Computed values

| crystal | case | functional | remark | binding energy to the surface (negative if bound) [eV] |
|---|---|---|---|---|
| HfI4/NH-terminated TiN(111), NH filling the next N layer | coverage 1.08 × 10¹⁴ cm⁻², molecular state | vdW-DF2 | not checked against measurements; an idealized termination | -0.58 |